## amorphous SiO₂ with 4.1×10¹⁴ OH/cm², reaction O-H* + RuCp2 → O-Ru(C5H5)* + CpH (RuCp2 = bis(cyclopentadienyl)ruthenium) at a full inhibitor layer of butylphosphonic acid (bound by BuPO3H2 + OH* → PC4H10O3* + H2O; 3.4 per nm²), less one molecule per cell,, 1.45 nm² supercell, gas pressure 10 Pa
transition-state theory on optB88-vdW//r2SCAN+rVV10 results
remark: not checked against measurements; an unconfirmed saddle; one patch of a glass that a learned potential made; the slab has a lower form; with estimated vibrations
log10 of the forward rate constant from the adsorbed state (s⁻¹) at 250 °C: -9.4

## bare W(110), reaction AlMe2(OiPr) → AlC4H10O* + CH3* (AlMe2(OiPr) = isopropoxodimethylaluminium), 1.13 nm² cell, gas at 10 Pa
transition-state theory on rev-vdW-DF2//r2SCAN+rVV10 results
remark: this method missed its lab check on sticking probabilities; an unconfirmed saddle; with estimated vibrations
log10 of the forward rate constant from the adsorbed state (s⁻¹) at 250 °C: 12.9
log10 of the rate constant of the reverse reaction in s⁻¹ at 250 °C: 8.7
log10 of the forward rate per site in s⁻¹ at 250 °C, ignoring the reverse reaction: 4.3

## amorphous HfO₂ with 6.7×10¹⁴ OH/cm², reaction [C5H7O2]* + Hf(NEtMe)4 → NEtMe* + [C5H7O2]Hf(NEtMe)3* (Hf(NEtMe)4 = tetrakis(ethylmethylamido)hafnium) at a full inhibitor layer of acetylacetone (enol) (bound by Hacac + OH* → C5H7O2* + H2O; 3.3 per nm²), less one molecule per cell,, 1.19 nm² supercell, gas pressure 10 Pa
transition-state theory on HSE06-D3(BJ)//r2SCAN+rVV10 results
remark: not checked against measurements; crowded by its periodic images; from a constrained structure, not a true saddle; one patch of a glass that a learned potential made; with estimated vibrations
log10 of the forward rate constant from the adsorbed state (s⁻¹) at 250 °C: -15.7

## amorphous Si₃N₄ with 4.3×10¹⁴ cm⁻² NH₂ and 4.3×10¹⁴ cm⁻² NH, reaction [C6H4N3]* + Ru(EtCp)2 → EtCp* + [C6H4N3]Ru(EtCp) (Ru(EtCp)2 = bis(ethylcyclopentadienyl)ruthenium) at a full inhibitor layer of benzotriazole (bound by benzotriazole + NH2* → C6H4N3* + NH3; 3.4 per nm²), less one molecule per cell,, 1.16 nm² supercell, gas pressure 10 Pa
transition-state theory on ωB97M-V//r2SCAN+rVV10 results
remark: not checked against measurements; from a constrained structure, not a true saddle; its edge-sharing tetrahedra may be unusually reactive; one patch of a glass that a learned potential made; the slab has a lower form; with estimated vibrations
log10 of the forward rate constant from the adsorbed state (s⁻¹) at 250 °C: -40.6

## clean (0001) facet of Ru, reaction Hf(MeCp)2Me(OMe) → Hf(MeCp)2(OMe)* + Me* (Hf(MeCp)2Me(OMe) = methoxo(methyl)bis(methylcyclopentadienyl)hafnium) at a full inhibitor layer of butylphosphonic acid (bound by BuPO3H2 → PC4H10O3* + ½ H2; 5.7 per nm²), less one molecule per cell,, 1.57 nm² supercell, gas pressure 10 Pa
transition-state theory on optB88-vdW//r2SCAN+rVV10 results
remark: not checked against measurements; a surface atom is drawn up, over an unknown barrier; from a constrained structure, not a true saddle; its electronic state is in doubt; the reference layer relaxed to a lower form; with estimated vibrations
log10 of the forward rate constant from the adsorbed state (s⁻¹) at 250 °C: -61.4

## amorphous Al₂O₃ with 7.2×10¹⁴ OH/cm², reaction O-H* + MoF6 → O-MoF5* + HF at a full inhibitor layer of butylphosphonic acid (bound by BuPO3H2 + OH* → PC4H10O3* + H2O; 5.4 per nm²), less one molecule per cell,, 1.11 nm² supercell, gas pressure 10 Pa
transition-state theory on HSE06-D3(BJ)//r2SCAN+rVV10 results
remark: not checked against measurements; one patch of a glass that a learned potential made; the reference layer relaxed to a lower form; the slab has a lower form; with estimated vibrations
log10 of the forward rate constant from the adsorbed state (s⁻¹) at 400 °C: 0.6

## clean (111) facet of Cu, reaction Hf(MeCp)2Me(OMe) → Hf(MeCp)2(OMe)* + Me* (Hf(MeCp)2Me(OMe) = methoxo(methyl)bis(methylcyclopentadienyl)hafnium) at a full inhibitor layer of acetic acid (bound by AcOH → C2H3O2* + ½ H2; 6.7 per nm²), less one molecule per cell,, 1.48 nm² supercell, gas pressure 10 Pa
transition-state theory on optB88-vdW//r2SCAN+rVV10 results
remark: not checked against measurements; an unconfirmed saddle; the inhibitors move aside, over an unknown barrier; with estimated vibrations
log10 of the forward rate constant from the adsorbed state (s⁻¹) at 250 °C: -2.2

## clean (100) surface of TiN, reaction [C4H10O3Si]H* + MoCl5 → [C4H10O3Si]MoCl4* + HCl at a full inhibitor layer of butyltrihydroxysilane (bound by Si(nBu)(OH)3 → SiC4H11O3* + ½ H2; 5.6 per nm²), 1.78 nm² supercell, gas pressure 10 Pa
transition-state theory on optB88-vdW//r2SCAN+rVV10 results
remark: not checked against measurements; from a constrained structure, not a true saddle; its electronic state is in doubt; the adsorbed precursor is ionized, so this holds only at about one per cell; with estimated vibrations
log10 of the forward rate constant from the adsorbed state (s⁻¹) at 400 °C: -30.5

## amorphous Ta₂O₅ with 4.7×10¹⁴ OH/cm², reaction O-H* + Mo(NtBu)2(NMe2)2 → O-Mo(NtBu)(NHtBu)(NMe2)2* (Mo(NtBu)2(NMe2)2 = bis(tert-butylimido)bis(dimethylamido)molybdenum), 1.27 nm² supercell, gas pressure 10 Pa
transition-state theory on ωB97M-V//r2SCAN+rVV10 results
remark: r2SCAN+rVV10 missed its lab check on sticking probabilities; a lower, reacted state exists; crowded by its periodic images; one patch of a glass that a learned potential made; the slab has a lower form; with estimated vibrations
log10 of the forward rate constant from the adsorbed state (s⁻¹) at 250 °C: 4.4